gaseous Si(SiMe3)Cl2, name: dichloro(trimethylsilyl)silicon
functional: ωB97X-D3(BJ)
Hirshfeld charge of the silicon centre: 0.16 e
Hirshfeld charge on the trimethylsilyl ligand: 0.11 e
Hirshfeld net atomic charge on each chlorine: -0.14 e
Hirshfeld spin population on the central Si atom: 0.66
Hirshfeld spin population on the trimethylsilyl ligand: 0.15
Hirshfeld spin density on each chlorine atom: 0.09

gaseous Si(NSi2H6), name: (disilylamido)silicon
functional: ωB97X-D3(BJ)
Hirshfeld charge of the silicon centre: 0.15 e
Hirshfeld charge on the disilylamido ligand: -0.15 e
Hirshfeld spin population on the central Si atom: 0.82
Hirshfeld spin population on the disilylamido ligand: 0.18

gaseous SiF3(OSiMe3)⁺, doublet, cation of: trifluoro(trimethylsiloxy)silane
functional: ωB97X-D3(BJ)
Hirshfeld charge of the silicon centre: 0.70 e
Hirshfeld q_min(F): -0.17 e
most positive Hirshfeld charge on a single F atom: -0.15 e
Hirshfeld charge on the trimethylsiloxo ligand: 0.77 e
Hirshfeld spin population on the central Si atom: 0.00
Hirshfeld spin density on each fluorine atom: 0.00

gaseous SiCl3(OSiH3)⁻, doublet, anion of: trichloro(siloxy)silane
functional: ωB97X-D3(BJ)
Hirshfeld charge of the silicon centre: 0.22 e
Hirshfeld q_min(Cl): -0.32 e
most positive Hirshfeld charge on a single Cl atom: -0.23 e
Hirshfeld charge on the siloxo ligand: -0.35 e
Hirshfeld spin population on the central Si atom: 0.54
lowest Hirshfeld spin population on a single Cl atom: 0.06